Within DD-r²SCANH, monoclinic Cs2TlInCl4 (No. 10) (on the lattice of Cs2TlInBr4) is found to have a calculated band gap Eg of 5.55 eV.